Task: estimate the LAK result for MoNbTaSi6 (P2221, orthorhombic) (ordered P2221 structure with 0% unlike-atom pairs).
Answer: density of states within about 0.4 eV of the Fermi level 0.259 states/eV per atom

Q: What does PBE+D3(BJ) give for ordered PtSe1.5Te0.5 (P-3m1, trigonal) ((0001) plane strained biaxially by +2%)?
A: The density of states within about 0.4 eV of the Fermi level is 0.318 states/eV per atom, the energy relative to the unstrained cell is 8.905 meV/atom and the mean in-plane stress, positive in tension is 3.498 GPa.

Task: estimate the BLYP result for Zr3Si (P42/n, tetragonal) (in the unit cell of Ta3Si).
Answer: density of states within about 0.4 eV of the Fermi level 0.819 states/eV per atom

Q: What does DFT (r2SCAN) give for AlV6SiC4 (P-6m2, hexagonal)?
A: The density of states within about 0.4 eV of the Fermi level is 0.529 states/eV per atom.

Task: estimate the DFT (LDA) result for WHg8SSe6 (P3m1, trigonal).
Answer: density of states within about 0.4 eV of the Fermi level 0.449 states/eV per atom

Task: estimate the AM05 result for Fe5B2Si (I4/mcm, tetragonal) (+0.75% strain applied along the [001] axis).
Answer: density of states within about 0.4 eV of the Fermi level 0.891 states/eV per atom, spin polarisation near the Fermi level -42.09 % and largest spin moment on one atom 2.070 μB

Task: estimate the PBE+rVV10L result for MnPt (P4/mmm).
Answer: density of states within about 0.4 eV of the Fermi level 0.539 states/eV per atom and largest spin moment on one atom 3.572 μB
In experiments on it, the ordered moment is 4.3 μB (for Mn, atomically ordered).

Task: estimate the r2SCAN+D3(BJ) result for ordered SnTe1.5S0.5 (Cm, monoclinic) ((010) plane strained biaxially by +3%).
Answer: density of states within about 0.4 eV of the Fermi level 0.313 states/eV per atom and mean in-plane stress, positive in tension 1.227 GPa

Q: What does DFT-PBEsol give for CdSn2O3 (P21/m) (on the lattice of PbSn2O3)?
A: The density of states within about 0.4 eV of the Fermi level is 0.156 states/eV per atom.

Q: What does DFT-PBEsol give for ZnNi2La (P63/mmc, hexagonal) ((0001) plane strained biaxially by +2.4%)?
A: The density of states within about 0.4 eV of the Fermi level is 0.639 states/eV per atom, the energy relative to the unstrained cell is 8.691 meV/atom and the mean in-plane stress, positive in tension is 3.627 GPa.

Task: estimate the DFT-PBEsol result for Al2Zn3Ge3N8 (Cmm2, orthorhombic) (P = 7.5 GPa) (remark: doubtful).
Answer: density of states within about 0.4 eV of the Fermi level 0.022 states/eV per atom

Task: estimate the SCAN result for LaZn3Si2 (P6/mmm) (started as P6/mmm).
Answer: density of states within about 0.4 eV of the Fermi level 0.420 states/eV per atom